crystal  symmetry  theory  result
ordered AuGa$_{0.5}$Al$_{0.5}$  R3m  r2SCAN  n(Al 3p) per atom summed over filled states 2.1; centre of gravity of the occupied Al 3p states with respect to the Fermi energy -4.21 eV
Fr2FeSe2  Ibam  r2SCAN+rVV10 shifted to the HSE06 gap  refractive index n along [100] at λ = 589 nm 2.12; RI at 589 nm (along b) 2.12; refractive index for 589 nm light polarised parallel to the c-axis 2.84
Na$_{4}$CeHo$_{3}$S$_{8}$  R$\bar{3}$m  r2SCAN  minimum Ho–S interatomic distance 2.74 angstrom; minimum Ce–S interatomic distance 2.83 angstrom; minimum Na–S interatomic distance 2.87 angstrom
Hf$_{5}$NbZn$_{4}$  P4/mmm  r2SCAN  Bader partial charge averaged over Hf sites 0.98 e; Bader partial charge averaged over Nb sites -0.63 e; Bader partial charge averaged over Zn sites -1.07 e
Co13Ni16  I-43m  r2SCAN  n(Co 3d) per atom summed over filled states 7.7; centre of gravity of the occupied Co 3d states with respect to the Fermi energy -3.19 eV; n(Ni 3d) per atom summed over filled states 8.8; centre of gravity of the occupied Ni 3d states with respect to the Fermi energy -2.27 eV
TaNi$_{9}$Ga$_{2}$  P4/mmm  r2SCAN  modulus of rigidity 100 GPa; Young's modulus 260 GPa; Poisson's ratio (μ) 0.30; mass density 10.3 g/cm³; B 216 GPa; Ranganathan–Ostoja-Starzewski anisotropy index 0.72
CsTlGe$_{2}$F$_{6}$  C2/c  r2SCAN  distance to the convex hull 78 meV atom⁻¹; energy of cohesion 3.97 eV atom⁻¹; mass density 4.68 g/cm³; spin-orbit-corrected formation energy per atom -2.366 eV atom⁻¹
Ca$_{3}$Cu$_{3}$Ag  C2/m  r2SCAN  Bader partial charge averaged over Ca sites 1.33 e; Bader partial charge averaged over Cu sites -1.04 e; Bader partial charge averaged over Ag sites -0.86 e
Pd$_{2}$ZnIn$_{2}$  P$\bar{3}$m1  r2SCAN  Drude plasma frequency 6.52 eV; root-mean-square Fermi velocity 10.1 ×10⁵ m/s; ρ$_{0}$ × λ 11.9 ×10⁻¹⁶ Ω m²; minimum unscreened plasma frequency 5.90 eV; ω$_{p}$,max 6.81 eV; product of bulk resistivity and mean free path (ρ$_{0λ}$) along the optimal axis 11.1 ×10⁻¹⁶ Ω m²
La$_{2}$AgSn  P2$_{1}$/m  r2SCAN  minimum Ag–Sn interatomic distance 2.97 angstrom; minimum La–Ag interatomic distance 3.24 angstrom
Zr6Co5Rh  Cmmm  r2SCAN  formation energy per atom -0.40 eV atom⁻¹
Ba$_{2}$RuOsO$_{6}$  R$\bar{3}$m  r2SCAN  minimum Os–O interatomic distance 1.95 angstrom; minimum Ru–O interatomic distance 2.05 angstrom; minimum Ba–O interatomic distance 2.85 angstrom